compound, space group, system, functional, remark, result
Zn2PBr, "R3m, #160", "(0001) biaxial strain, ε = -1%", LDA, -, elastic strain energy 2.503 meV per atom; half-trace of the in-plane stress tensor (compression negative) -1.667 GPa
AlWMo2, "P2/m, #10", "(100) biaxial strain, ε = +1.6%", EAM (force field), -, elastic strain energy 8.665 meV per atom; half-trace of the in-plane stress tensor (compression negative) 5.236 GPa
HfWO5, "Pmn21, #31", "(010) biaxial strain, ε = +1%", PET-OMat-S (machine-learned potential), doubtful, elastic strain energy 3.309 meV per atom; half-trace of the in-plane stress tensor (compression negative) 3.592 GPa
CdNi3O4, "Pm-3m, #221", uniaxial strain ∥ [111]: +0.5%, CHGNet 0.3.0 (machine-learned potential), -, elastic strain energy 0.099 meV per atom; tension-positive uniaxial stress 0.618 GPa
ordered Ge0.25Si0.75O2, "Cmmm, #65", "under biaxial strain of +1.6% in the (001) plane, other dimensions fixed", PET-OMAD-S (machine-learned potential), -, elastic strain energy 6.849 meV per atom; half-trace of the in-plane stress tensor (compression negative) 8.026 GPa
Ga2SiTe, "P3m1, #156", "(0001) biaxial strain, ε = +1%", PBE+D3(BJ), -, elastic strain energy 2.076 meV per atom; half-trace of the in-plane stress tensor (compression negative) 1.329 GPa
Mg2Pb3S4Se, "Imm2, #44", "(001) biaxial strain, ε = +3%", PET-MAD-S 1.6 (machine-learned potential), -, elastic strain energy 13.03 meV per atom; half-trace of the in-plane stress tensor (compression negative) 2.838 GPa
ZrSnSe4, -, "2D sheet, strained +1.5% along both in-plane axes", r2SCAN, -, elastic strain energy 4.371 meV per atom; avg. in-plane σ2D (tension > 0) 1.096 N/m
ordered Mg0.5Cd0.5S, "P3m1, #156", uniaxial strain ∥ [11-20]: +4.5%, PBE, -, elastic strain energy 7.260 meV per atom; tension-positive uniaxial stress 2.170 GPa
NbNO, "I41md, #109", "under uniaxial strain of +2% in the [110] direction, other dimensions fixed", WC, -, elastic strain energy 5.566 meV per atom; tension-positive uniaxial stress 6.681 GPa
YNi2B2C, I4/mmm, +1% biaxial strain in the (001) plane, PET-OMat-S (machine-learned potential), -, elastic strain energy 1.701 meV per atom; half-trace of the in-plane stress tensor (compression negative) 2.365 GPa
2H-PbI2, -, "(0001) biaxial strain, ε = -0.75%", LDA, -, elastic strain energy 0.408 meV per atom; half-trace of the in-plane stress tensor (compression negative) -0.224 GPa
IrCu3Al8, "C222, #21", "(001) biaxial strain, ε = +2%", r2SCAN, doubtful, elastic strain energy 7.215 meV per atom
ZrSi5N8, "I-4, #82", uniaxial strain ∥ [100]: -1.6%, PET-OMAD-S (machine-learned potential), -, elastic strain energy -0.587 meV per atom; tension-positive uniaxial stress 0.808 GPa
Fe3MnPtNi, "P4mm, #99", "(001) biaxial strain, ε = -0.75%", PET-OMat-S (machine-learned potential), -, elastic strain energy 1.183 meV per atom; half-trace of the in-plane stress tensor (compression negative) -2.182 GPa
Mn2Fe3Ni7, Fmmm, -0.5% biaxial strain in the (001) plane, MEAM (force field), -, elastic strain energy 0.602 meV per atom; half-trace of the in-plane stress tensor (compression negative) -1.675 GPa
BaSrP4O12, "P2/m, #10", [100]–[010] shear strain: +1.5%, PET-OMat-S (machine-learned potential), -, elastic strain energy 0.920 meV per atom; shear stress component 1.715 GPa
rock-salt PbSe, -, "(111) biaxial strain, ε = +1%", PET-OMAD-S (machine-learned potential), -, elastic strain energy 0.859 meV per atom; half-trace of the in-plane stress tensor (compression negative) 0.471 GPa
Mg2Zn3O5, Imm2, "+3.6% biaxial strain in the (010) plane, other dimensions held", rigid-ion Morse (force field), -, elastic strain energy 27.47 meV per atom; half-trace of the in-plane stress tensor (compression negative) 9.511 GPa
GeIn3SbSe7, "P3m1, #156", "(0001) biaxial strain, ε = -0.75%", rVV10, -, elastic strain energy 0.956 meV per atom; half-trace of the in-plane stress tensor (compression negative) -0.742 GPa
Mn2FeCo, "P4/mmm, #123", uniaxial strain ∥ [001]: -1%, LDA (VWN), doubtful: it includes the strain energy of another functional's geometry, elastic strain energy -1.088 meV per atom
In2AlAsSb2, P3m1, +1% biaxial strain in the (0001) plane, r2SCAN+rVV10, -, elastic strain energy 2.023 meV per atom; half-trace of the in-plane stress tensor (compression negative) 1.072 GPa
SnGe4Si, "P3m1, #156", "under biaxial strain of -2.25% in the (11-20) plane, other dimensions fixed", GFN1-xTB (tight binding), -, elastic strain energy 13.30 meV per atom; half-trace of the in-plane stress tensor (compression negative) -3.980 GPa
ordered Si1.5Ge1.5N4, "R3, #146", "under uniaxial strain of +4.5% in the [0001] direction, other dimensions fixed", MACE-MPA-0 (machine-learned potential), -, elastic strain energy 26.15 meV per atom; tension-positive uniaxial stress 16.47 GPa